Calculated properties

tetragonal La2 Mg1 Y1(110) in P4mm, 10.4 Å thick layer / DFT-PBEsol / WF: 3.11 eV
double perovskite MgLa2RhO6(010), 11.2 Å thick layer / DFT-r2SCAN / ionisation energy: 5.14 eV
tetragonal Cu3 Sb1 Te4 in I-42m / PET-OMat-S (machine-learned potential) / atomic volume: 28.6 Å³ per atom
orthorhombic Al2 Cu1 Pd6(100) in Fmmm, 8.0 Å thick layer / DFT-HSE06 / calculated energy band gap: 0.00 eV
cubic Co1 Y2 Zn1(110) in Fm-3m, 7.2 Å thick layer / DFT-r2SCAN / N(E) within ~0.2 eV of EF: 0.839 states/eV per atom
orthorhombic Cd1 S5 Zn4 in Imm2 / DFT-PBEsol (remark: without LO-TO splitting) / ω_max(Γ): 331 1/cm
orthorhombic O2 Sr1(100) in Immm, 10.5 Å thick layer / DFT-PBEsol / ionisation energy: 3.20 eV
monoclinic Cd2 Cs1 Rb3 Sn2 in Pm / DFT-r2SCAN / lattice parameter along the a axis: 7.152 Å / b lattice parameter: 6.785 Å / c: 7.413 Å / β angle of the conventional unit cell: 105.9 degrees
tetragonal Cr3 Rh4 in I4/mmm / DFT (LDA) (remark: doubtful: it includes the strain energy of another functional's geometry) / E_form: -0.02 eV/atom
orthorhombic Cd1 O7 Zn6 in Imm2, neutral vacancy on the oxygen sublattice (VO) (site 3 of 4), cell size N_atoms = 28 / DFT-HSE06 / calculated largest eigenvalue gap in the neighborhood of the Fermi level: 1.661 eV / calculated energy of the lowest unoccupied state relative to the highest occupied state: 1.661 eV
tetragonal Ge1 In1 Pd5 in P4/mmm, lithium replacing palladium (LiPd) (12-fold site), substituted fraction x = 1/20 / DFT-PBEsol / N(E) within ~0.4 eV of EF: 0.304 states/eV per atom
tetragonal Co1 Ni1 Zr4 in I422 / N12 / N(E) within ~0.4 eV of EF: 1.249 states/eV per atom
monoclinic Cs2 Pb2 S1 Te2(010) in C2/m, 5.2 Å thick layer / DFT-PBEsol / surface energy γ: 0.15 J/m^2
monoclinic Al1 Ba1 La1 S4 in P21/m / DFT-HSE06 / calculated largest eigenvalue gap in the neighborhood of the Fermi level: 2.676 eV / calculated energy of the lowest unoccupied state relative to the highest occupied state: 2.676 eV
La5NS4 in I4/mmm, (110) surface, 11.5 Å film / PET-OMat-S (machine-learned potential) / surface energy γ: 0.43 J/m^2
monoclinic S3 Ti1 in P21/m, iodine replacing sulfur (IS) (site 1 of 3), 4.17% I doping / r2SCAN+D3(BJ) / calculated energy of the lowest unoccupied state relative to the highest occupied state: 0.000 eV